Calculated properties

Formula & Symmetry & Method & Formation energy from the elements [eV atom⁻¹] \\
\hline
GeSnSi2O8 & Immm & MACE-MPA-0 (machine-learned potential) & -2.20 \\